First-principles data

According to HSE06//r2SCAN+rVV10, initially bare bixbyite Y2O3(111), after replacing 9.3 O per nm² by S (1.94 nm² cell) (remark: a rebuilt layer, which a real surface needn't reach) has an E_VBM − E_vac for the upper half of the slab of -6.51 eV and a LUMO level of the upper half of the slab relative to vacuum of -3.00 eV.

According to HSE06//r2SCAN+rVV10, the clean (111) surface of Cu₂O following HBr adsorption to a coverage of 0.8 molecules/nm² (1.24 nm² surface cell) (remark: a rebuilt layer, which a real surface needn't reach) has an E_VBM − E_vac for the upper half of the slab of -5.58 eV and a LUMO level of the upper half of the slab relative to vacuum of -4.98 eV.

According to r2SCAN+rVV10, the originally bare (11̄02) face of alpha-Al₂O₃ with 6.6 oxygen atoms removed per square nanometer and 2 F put in place of each (1.22 nm² surface cell) (remark: a rebuilt layer, which a real surface needn't reach) has an E_VBM − E_vac for the upper half of the slab of -9.29 eV and a LUMO level of the upper half of the slab relative to vacuum of -3.08 eV.

At the r2SCAN+rVV10 level, initially bare tetragonal SrTiO3(001), SrO-ended, after adsorbing 9.9 HCl per nm² (1.21 nm² cell) (remark: a rebuilt layer, which a real surface needn't reach) shows an E_VBM − E_vac for the upper half of the slab of -8.21 eV and a LUMO level of the upper half of the slab relative to vacuum of -5.33 eV.

According to HSE06//r2SCAN+rVV10, initially bare Si(100), with buckled dimers (p(2×2)), after adsorbing 10.2 I per nm² (1.18 nm² cell) (remark: a rebuilt layer, which a real surface needn't reach; r2SCAN+rVV10 missed its lab check on level shifts) has an E_VBM − E_vac for the upper half of the slab of -6.05 eV and a LUMO level of the upper half of the slab relative to vacuum of -4.19 eV.

At the r2SCAN+rVV10 level, GaN(0001), with NH2 on three in four of the top Ga atoms and NH3 on the rest, after adsorbing 1.0 HCl per nm² (1.05 nm² cell) (remark: a rebuilt layer, which a real surface needn't reach; the polar slab has an unscreened field) shows an E_VBM − E_vac for the upper half of the slab of -5.82 eV and a LUMO level of the upper half of the slab relative to vacuum of -2.36 eV.

At the r2SCAN+rVV10 level, fluorinated anatase-phase TiO₂(001) with 4.7 nm⁻² of terminal F, after replacing 1.6 nm⁻² O by 2 F each (1.28 nm² surface cell) (remark: a rebuilt layer, which a real surface needn't reach) shows an E_VBM − E_vac for the upper half of the slab of -8.91 eV and a LUMO level of the upper half of the slab relative to vacuum of -6.11 eV.

According to r2SCAN+rVV10, initially bare InP(110), after adsorbing 16.3 O per nm² (1.47 nm² cell) (remark: a rebuilt layer, which a real surface needn't reach; this method missed its lab check on level shifts) has an E_VBM − E_vac for the upper half of the slab of -7.01 eV and a LUMO level of the upper half of the slab relative to vacuum of -5.27 eV.

According to r2SCAN+rVV10, bare buckled-dimer Ge(100), p(2×2) cell, following chlorine adsorption to 7.8 × 10¹⁴ cm⁻² (1.28 nm² surface cell) (remark: a rebuilt layer, which a real surface needn't reach; this method missed its lab check on level shifts) has an E_VBM − E_vac for the upper half of the slab of -6.43 eV and a LUMO level of the upper half of the slab relative to vacuum of -5.51 eV.

According to HSE06//r2SCAN+rVV10, reconstructed hydroxylated hexagonal La₂O₃(0001) with OH groups after adsorption of 5.0 HCl/nm² (1.20 nm² surface cell) (remark: a rebuilt layer, which a real surface needn't reach) has an E_VBM − E_vac for the upper half of the slab of -6.73 eV and a LUMO level of the upper half of the slab relative to vacuum of -1.31 eV.

According to HSE06//r2SCAN+rVV10, hydroxylated rutile SnO2(110), with 4.7 terminal OH and 4.7 bridging OH per nm², after replacing 2.3 OH per nm² by Br (1.29 nm² cell) (remark: sensitive to the slab's thickness) has an E_VBM − E_vac for the upper half of the slab of -7.93 eV and a LUMO level of the upper half of the slab relative to vacuum of -5.46 eV.